Simulation summary

Within ωB97X-D3(BJ), gaseous Pt(CH3)(cod)F (cod: 1,5-cyclooctadiene) is found to have a dipole moment of 5.91 D.

A Cl atom (in Cl4Si2; bonded to Si; one of 2 alike) of reacted Si2Cl6 (split into Cl4Si2 (on Al and N) and 2 × Cl (on Al)) on AlN(101̄0) (clean surface) (coverage 1.08 per nm²) was studied in r²SCAN on r²SCAN+rVV10 geometries (remark: other products may be lower), where its Bader charge of Cl (ground state) equals -0.72 e, its Bader charge of Cl (with the core hole, counting its charge) equals 0.02 e, its adsorbate's gain of Bader electrons with the core hole (which overstates the charge transfer) equals 0.23 and its range of the initial-state Cl 2p3/2 shifts over the like atoms (highest less lowest) equals 0.17 eV.

Within HSE06, a Ga-site vacancy close to the SiO₂/GaN(11̄00) interface (0.6 Å into the GaN from interface 2, at a site bonded to 3 N + 1 O) (remark: one site in one model; includes a wider rearrangement of the stack; the carrier is trapped on other atoms nearby; not converged with the cell's size; this method missed its lab check; includes rebonding) is found to have a mass-weighted displacement ΔQ between the charge states (+3/+1) of 17.4 amu^½ Å.

Si₃Ge (P-4m2 phase) in which phosphorus substitutes for 0.521% of the silicon (1.9×10²⁰ P atoms per cubic centimeter) (ordered alloy, periodic array of neutral dopants, site beside 4 Si, at the undoped r2SCAN lattice, site symmetry -42m, no spin-orbit coupling) was studied in r²SCAN (remark: not checked against measurements; another form is close in energy, and other methods may prefer it), where its dopant scattering potential for electrons (rms matrix element times cell volume, between states 0.40 Å⁻¹ apart and 0.20 eV from the band edge) equals 22 eV Å³.

Within rev-vdW-DF2, CH₃CH₂CH* → CH₃CH₂C* + H*, Al/Cu-terminated θ-CuAl₂(101) is found to have a C-H distance in the transition state (breaking bond) of 1.73 Å, a magnitude of the transition state's imaginary frequency (rigid slab) of 972 cm-1, a net Bader charge on the adsorbate in the transition state of -1.52 e and a zero-point correction to the forward barrier of -0.13 eV.

Within rev-vdW-DF2, the reaction SiH2Cl2* → SiHCl2* + H* on Si-terminated IrSi(011) (axes b < a < c) precovered with 5.1 F per nm² (1.57 nm² cell) (remark: this method missed its lab check on clean surfaces' barriers) is found to have a reverse activation barrier from the separately adsorbed products of 1.45 eV.

Within optB88-vdW on rev-vdW-DF2 geometries, an ordered monolayer of the sulfonic acid C8H18O3S (R-SO3H → RSO3* + ½ H2, R = octyl) on bare Ag(111) (remark: not checked against measurements; a small difference, which magnifies errors) is found to have a reaction energy per added molecule (on going from 3.47 to 3.97 per nm², negative if favourable) of -2.3 eV and a reaction energy per added molecule (on going from 3.97 to 4.63 per nm², negative if favourable) of -2.1 eV.

A Ga atom (bonded to 5 O; 3.63 Å from the defect) at an O vacancy holding one H (charge +1; as H on metal; the missing O was bonded to 1 Ga and 2 Zn; nearest metals Ga at 1.7 Å, Zn at 1.9 Å, Zn at 3.3 Å, Zn at 3.3 Å and Ga at 3.3 Å) in amorphous GaZnO_x (Ga/Zn = 1/2) was studied in r²SCAN (remark: such values missed their lab check; a learned potential made the glass), where its quadrupole coupling C_Q of ⁷¹Ga equals -11.2 MHz and its field-gradient asymmetry η equals 0.84.

The reaction Ta-N + NH3 → Ta-NH2 + H-N of one molecule with one Ta-N bond in Ta₃N₅ (amorphous) (at one 1.97 Å bond picked for a low transition state, with the attacked Ta bonded to 5 N, and the leaving N to 3 Ta at angles of 100° and 135° to the bond) was studied in r²SCAN+rVV10 (remark: this method missed its lab check on reaction energies; a learned potential made the glass; other bonds change too; the search is unsure in glasses with a metal; the attacked bond doesn't fully break), where its reaction energy (from the free gas and the empty glass, negative if favourable) equals -0.26 eV.

near-interfacial H_i defect in an a-HfO₂/a-SiO₂ stack (5.5 Å into the amorphous HfO2 from interface 2, bonded to 1 O at charge +2, bonded to 3 Hf at charge -1, Fermi level at the VBM of amorphous HfO2, against H2 molecules) was studied in HISS (remark: one site in one model; its depth differs with its charge; not checked against measurements), where its formation energy (charge -1) equals 5.02 eV.

Within r²SCAN, Pt solute at the (101̄1)[12̄10] symmetrical tilt grain boundary in hcp Ru (substituting on the most open Ru site, one solute atom per 0.66 nm²) (remark: this method missed its lab check) is found to have a segregation energy from a substitutional site in bulk Ru (negative if bound) of -0.06 eV.

a free-standing HfO₂ slab (parent phase: monoclinic P21/c, orientation: (111), cation layers: 6) (bare, doped with 2 Y for Hf and 1 O vacancy per 49 Å² cell, dopants in the outermost cation layer) was studied in r²SCAN on r²SCAN+rVV10 geometries (remark: the same calculation in r2SCAN+rVV10 missed its lab check), where its segregation energy from the film's middle (negative if favorable) equals -1.045 eV per Y.

the product complex of the gas-phase ligand exchange Ti(N(CH3)2)2Cl2 + Si2H6 → TiH(N(CH3)2)Cl2 + CH3N(CH3)SiH2SiH3 (singlet) was studied in PBE0-D3(BJ)//ωB97X-D3(BJ) (remark: not checked against measurements), where its enthalpy at 298 K relative to the separated reactants equals 27.2 kJ/mol.

Within RPBE//r²SCAN+rVV10, the reaction SiH2Cl* → SiH2* + Cl* (further dissociation; following SiH2Cl2 → SiH2Cl* + Cl*; the grafted Si is bonded to one Pt of the surface) on clean platinum (111) surface (1.07 nm² cell) (remark: not checked against measurements; its electronic state is in doubt) is found to have an activation barrier of 0.54 eV and a reverse barrier of 0.34 eV.

Within HSE06 on r²SCAN+rVV10 geometries, polar orthorhombic (Pca21) ZrO2 with La on 6.25% of the cation sites and compensating vacancies on 1.56% of the O sites (clamped to the polar phase's (111) plane at 0% biaxial strain, in its own lowest orientation, one quasi-random Zr30La2O63 cell) (remark: not checked against measurements) is found to have a calculated band gap (counting any defect levels) of 4.9 eV.

Within HSE06 + one-dimensional multiphonon theory, Fe on La's site in hexagonal La2O3 (space group P-3m1) (net spin 4 μB at charge -1 and 3 μB at charge -2) (remark: it has rearranged away from the named sites; the carrier changes its orbital on the way; a real capture probably passes through an excited state; one vibration describes it poorly; from an extrapolated curve; such values missed their lab check badly, and real capture can be far faster) is found to have a direct multiphonon capture cross-section at 300 K (electron capture at charge -1) of 6.1e-18 cm², a direct multiphonon capture cross-section at 150 K (electron capture at charge -1) of 2e-20 cm², a direct multiphonon capture cross-section at 450 K (electron capture at charge -1) of 6.1e-17 cm², a direct multiphonon capture coefficient at 300 K (electron capture at charge -1) of 7e-11 cm³/s and an activation energy of the capture cross-section near 300 K (electron capture at charge -1) of 0.17 eV.

Within PBEsol on rescaled r²SCAN geometries, interstitial He in Pd (space group Fm-3m) (under 1 bar of He, if no compound forms) (remark: not checked against measurements; run without spin, though r2SCAN would give the crystal moments) is found to have a log10 of the solubility in He atoms per host atom (100 °C) of -58.1, a log10 of the solubility in He atoms per host atom (400 °C) of -34.4 and a log10 of the solubility in He atoms per host atom (800 °C) of -23.3.

S_O in ordered Hf₀.₅Zr₀.₅O₂ (space group Pc) (polar orthorhombic phase, Hf and Zr in alternate (001) planes, charge +3, spin 1/2, on the O site with 2 Hf and 1 Zr at a mean 2.11 Å, about C1 symmetry, nucleus: O with 1 S at 2.06 Å, 2 Hf at 2.21 to 2.35 Å and 2 Zr at 2.30 to 2.37 Å, 2.06 Å from the atom with the most spin) was studied in HSE06 (remark: this charge is never the stable one), where its principal ¹⁷O hyperfine value (smallest in size) equals -41.6 MHz, its principal ¹⁷O hyperfine value (middle in size) equals -41.9 MHz, its principal ¹⁷O hyperfine value (largest in size) equals -191 MHz and its core-polarization part of the isotropic ¹⁷O hyperfine coupling equals 42.5 MHz.

Within LAK on r²SCAN geometries, an O atom (bonded to 1 In and 2 Ga; 2.43 Å from the defect) at interstitial H (charge -1; as a hydroxyl; nearest metals Ga at 2.4 Å, Ga at 2.6 Å, In at 2.7 Å, Ga at 2.9 Å and In at 2.9 Å) in amorphous In-Ga oxide (In:Ga = 1:2) (remark: such values missed their lab check; a learned potential made the glass; metals trap two of the electrons, and in HSE06 such forms are almost never as stable as charge +1; includes a lasting rearrangement of the glass) is found to have a quadrupole coupling C_Q of ¹⁷O of 4.02 MHz.

Within ωB97X-D3(BJ), the WOCl₄ + In(CH₃)₃ → WO(CH₃)Cl₃ + In(CH₃)₂Cl TS (ligand exchange, gas phase) (singlet path, step 2 of 2) is found to have a In-Cl distance (bond that the reaction forms) of 2.41 Å and a In-Cl Mayer bond order (bond that the reaction forms) of 0.71.

Within ωB97X-D3(BJ), the transition state of the gas-phase protolysis Sb(N(CH3)2)3 + CH3OH → Sb(N(CH3)2)2(CH3O) + HN(CH3)2 (singlet path) is found to have a H-N distance (forming bond) of 1.21 Å and a H-N Mayer bond order (forming bond) of 0.55.

gaseous Y(OMe)3 (name: trimethoxoyttrium) was studied in binary-encounter-Bethe (BEB) theory on G0W0 levels//ωB97X-D3(BJ) (remark: not checked against measurements), where its peak total electron-impact ionization cross section equals 20.0 Å² and its electron energy at the peak of the ionization cross section equals 80 eV.

Within DD-PBE0 on HSE06 geometries, Au on Si's site next to interstitial Mn in diamond cubic Si (space group Fd-3m) (charge -1, spin 5/2, about C3v symmetry, nucleus: Si with 4 Si at 2.32 to 2.44 Å and 1 Mn at 2.50 Å, 2.5 Å from the atom with the most spin, mean of 3 alike) (remark: sensitive to the k-mesh) is found to have a net spin on the atom (in its Voronoi cell) of 0.083 electrons.

A C atom (in C14H17Ru; bonded to H and 2 C, and to 2 Ru of the surface) of reacted Ru(EtCp)2 (split into C14H17Ru (on Al and Ru) and H (on Ru)) on RuAl(110) (clean surface) (coverage 1.00 per nm²) was studied in PBEsol ΔSCF on r²SCAN+rVV10 geometries (remark: not checked against measurements; other products may be lower), where its core-level C 1s binding-energy shift (relative to C bonded to H, 2 C and Ru in gaseous Ru(EtCp)2, the higher in binding energy of 2 such, after adding the adsorbate-free surface's work function) equals -0.39 eV.